Simulation summary

Compound & Symmetry & Theory & Onset of strong absorption (10 per μm) [eV] & Reflectance at 589 nm [%] & Refractive index at 589 nm & Extinction coefficient at 589 nm & Refractive index at 193 nm & Extinction coefficient at 193 nm & measured \\
\hline
rock-salt MgSe & Fm$\bar{3}$m & HSE06 & 4.592 & 18.51 & 2.510 & 0.000 & 3.011 & 2.826 & refractive index 2.44 (rock salt, at 589 nm) \\